Simulation summary

SnGeTeSe (#1) by WC (remark: doubtful: it includes the strain energy of another functional's geometry) → ΔH$_{mix}$ relative to SnGeTe$_2$ (Pm) and SnGeSe$_2$ (Pm) 18.05 meV/atom